* RuIn2 (Fddd, orthorhombic), external pressure of 3 GPa: HSEsol average volume per atom 17.2 Å³ per atom
* Ru2Ni (I4/mmm, tetragonal): WC electronic density of states near the Fermi level (within about 0.2 eV) 1.221 states/eV per atom, average Fermi velocity 3.718 10⁵ m/s
* Na3EuBi2S6 (C2/m): BEEF-vdW electronic density of states near the Fermi level (within about 0.4 eV) 0.735 states/eV per atom, DOS spin polarization near EF 71.25 %, largest single-site spin moment (m_max) 6.290 Bohr magnetons
* WCo3Al2 (P4/mmm, tetragonal), -1.5% isotropic strain within the (001) plane: EAM (force field) (remark: doubtful: it relaxed to a cell whose proportions differ from the given one's by over 8%) average volume per atom 13.9 Å³ per atom
* BaCoAsO6 (P312, trigonal), at the lattice parameters of BaRhAsO6: HISS largest single-site spin moment (m_max) 2.025 Bohr magnetons
* Sr2PtSe (P4/mmm): r2SCAN meta-GGA ΔEf -1.51 eV atom⁻¹
* Fr2MnI2Cl4 (I4/mmm), -1% biaxial strain in the (001) plane: DFT (PBEsol) (remark: without LO-TO splitting) top zone-centre optical mode 340 1/cm
* PdNiAuIn (Pmmm, orthorhombic), -1% isotropic strain within the (001) plane: HSE06 hybrid DFT (remark: doubtful) average Fermi velocity 6.831 10⁵ m/s